{"formula": "NbHfB3", "sg": "Cmcm", "xc": "r2SCAN", "colour CIELAB (L*)": 77, "colour CIELAB (a*)": -1, "colour CIELAB (b*)": 3, "colour CIELAB (C*)": 3}
{"formula": "SnIn3", "sg": "C2/m", "xc": "r2SCAN", "colour CIELAB (L*)": 95, "colour CIELAB (a*)": 0.00, "colour CIELAB (b*)": 0.00, "colour CIELAB (C*)": 0.00}
{"formula": "Mn2GdGe2", "sg": "I4/mmm", "xc": "r2SCAN", "colour CIELAB (L*)": 73, "colour CIELAB (a*)": -1, "colour CIELAB (b*)": 1, "colour CIELAB (C*)": 1}
{"formula": "Ta2Mo3", "sg": "R-3m", "xc": "r2SCAN", "colour CIELAB (L*)": 80, "colour CIELAB (a*)": 1, "colour CIELAB (b*)": 0.00, "colour CIELAB (C*)": 1}
{"formula": "BiSn6Ba2", "sg": "P-3m1", "xc": "r2SCAN", "colour CIELAB (L*)": 83, "colour CIELAB (a*)": 2, "colour CIELAB (b*)": 3, "colour CIELAB (C*)": 4}
{"formula": "Al4Ag9Mg2", "sg": "P-3m1", "xc": "r2SCAN", "colour CIELAB (L*)": 83, "colour CIELAB (a*)": -1, "colour CIELAB (b*)": -2, "colour CIELAB (C*)": 3}
{"formula": "InRu5Y6", "sg": "Cmmm", "xc": "r2SCAN", "colour CIELAB (L*)": 73, "colour CIELAB (a*)": 7, "colour CIELAB (b*)": 8, "colour CIELAB (C*)": 10}
{"formula": "RuNdSi", "sg": "P4/nmm", "xc": "r2SCAN", "colour CIELAB (L*)": 74, "colour CIELAB (a*)": -5, "colour CIELAB (b*)": 0.00, "colour CIELAB (C*)": 5}
{"formula": "Sr3Ag4Ge4", "sg": "Immm", "xc": "r2SCAN", "colour CIELAB (L*)": 70, "colour CIELAB (a*)": 0.00, "colour CIELAB (b*)": 2, "colour CIELAB (C*)": 2}
{"formula": "SnTi4MgC2", "sg": "P-6m2", "xc": "r2SCAN", "colour CIELAB (L*)": 74, "colour CIELAB (a*)": 3, "colour CIELAB (b*)": 7, "colour CIELAB (C*)": 7}
{"formula": "γ-Nb4N3", "sg": "I4/mmm", "xc": "r2SCAN", "colour CIELAB (L*)": 83, "colour CIELAB (a*)": -1, "colour CIELAB (b*)": 3, "colour CIELAB (C*)": 4}
{"formula": "ZnPdLa4", "sg": "F-43m", "xc": "r2SCAN", "colour CIELAB (L*)": 86, "colour CIELAB (a*)": -2, "colour CIELAB (b*)": 8, "colour CIELAB (C*)": 8}
{"formula": "Zr2GaSb", "sg": "P21/m", "xc": "r2SCAN", "colour CIELAB (L*)": 75, "colour CIELAB (a*)": 1, "colour CIELAB (b*)": 5, "colour CIELAB (C*)": 5}
{"formula": "LaCaTe2", "sg": "R-3m", "xc": "r²SCAN+rVV10", "colour CIELAB (L*)": 44, "colour CIELAB (a*)": 5, "colour CIELAB (b*)": -16, "colour CIELAB (C*)": 16}
{"formula": "PtSrAsO6", "sg": "P312", "xc": "r2SCAN", "colour CIELAB (L*)": 38, "colour CIELAB (a*)": 2, "colour CIELAB (b*)": -7, "colour CIELAB (C*)": 8}
{"formula": "Pt4Rh4W", "sg": "I4/mmm", "xc": "r2SCAN", "colour CIELAB (L*)": 88, "colour CIELAB (a*)": -1, "colour CIELAB (b*)": 1, "colour CIELAB (C*)": 1}
{"formula": "Y3SbAs2", "sg": "Immm", "xc": "r²SCAN+rVV10", "colour CIELAB (L*)": 67, "colour CIELAB (a*)": 0.00, "colour CIELAB (b*)": 0.00, "colour CIELAB (C*)": 0.00}
{"formula": "RhMnTi2", "sg": "Fm-3m", "xc": "r2SCAN", "colour CIELAB (L*)": 83, "colour CIELAB (a*)": -2, "colour CIELAB (b*)": -2, "colour CIELAB (C*)": 3}
{"formula": "SnGa10Ag2", "sg": "Fmmm", "xc": "r2SCAN", "colour CIELAB (L*)": 95, "colour CIELAB (a*)": 0.00, "colour CIELAB (b*)": 0.00, "colour CIELAB (C*)": 0.00}
{"formula": "GaVRu2", "sg": "Fm-3m", "xc": "r2SCAN", "colour CIELAB (L*)": 85, "colour CIELAB (a*)": 1, "colour CIELAB (b*)": -3, "colour CIELAB (C*)": 3}
{"formula": "Pd5Mg4Y", "sg": "P4/mmm", "xc": "r2SCAN", "colour CIELAB (L*)": 84, "colour CIELAB (a*)": -1, "colour CIELAB (b*)": 10, "colour CIELAB (C*)": 10}
{"formula": "AuPdTa", "sg": "Imm2", "xc": "r2SCAN", "colour CIELAB (L*)": 77, "colour CIELAB (a*)": 1, "colour CIELAB (b*)": 3, "colour CIELAB (C*)": 3}
{"formula": "ordered RhSn0.25Ge0.75", "sg": "Pm", "xc": "r2SCAN", "colour CIELAB (L*)": 77, "colour CIELAB (a*)": -2, "colour CIELAB (b*)": 4, "colour CIELAB (C*)": 5}
{"formula": "Zn5Cu2Ru", "sg": "I4/mmm", "xc": "r2SCAN", "colour CIELAB (L*)": 75, "colour CIELAB (a*)": 6, "colour CIELAB (b*)": -4, "colour CIELAB (C*)": 7}